Simulation summary

tetragonal Ni₅AlSe₂ (space group I4/mmm, No. 139)
functional: HSE06+D3(BJ)
N(E) within ~0.2 eV of E_F: 0.253 states/eV per atom

trigonal TiTaSTe₃ (space group P3m1, No. 156)
functional: r2SCAN+D3(BJ)
N(E) within ~0.2 eV of E_F: 0.612 states/eV per atom

Lu2WMo (space group P4mm)
functional: SCAN
N(E) within ~0.2 eV of E_F: 0.704 states/eV per atom
average electron speed at the Fermi level: 3.791 10⁵ m/s

trigonal SnMo₂Se₄Te₂ (space group P3m1, No. 156)
functional: rev-vdW-DF2
N(E) within ~0.2 eV of E_F: 0.250 states/eV per atom

Ti2GaN (space group R-3m)
functional: PBEsol
N(E) within ~0.2 eV of E_F: 0.430 states/eV per atom
average electron speed at the Fermi level: 3.155 10⁵ m/s
G_Hill: 103.5 GPa
aggregate Young's modulus Y (VRH): 257.3 GPa
elastic constant C11: 322.8 GPa
elastic constant C12: 79.70 GPa

MnB4 (space group Pnnm), +1% biaxial strain in the (100) plane
functional: MS0
N(E) within ~0.2 eV of E_F: 0.097 states/eV per atom
spin polarization near E_F: -16.26 %
largest local magnetic moment (spin contribution): 0.643 μB

La3GeN (space group Pm-3m)
functional: PBEsol
N(E) within ~0.2 eV of E_F: 0.620 states/eV per atom

tetragonal CsVSb (space group P4/nmm, No. 129)
functional: PBEsol
N(E) within ~0.2 eV of E_F: 1.122 states/eV per atom
largest local magnetic moment (spin contribution): 0.697 μB